DFT results

[Pt(C5H7O2)(H2O)2]⁺ cation in water, square planar, singlet, ligand bound by 2 carbonyl O; ligand, in any protonation state: acetylacetonate
functional: B3LYP-D4/C-PCM with no outer waters
bond length from Pt to the ligand's carbonyl O: 1.973 Å
bond length from Pt to water: 2.082 Å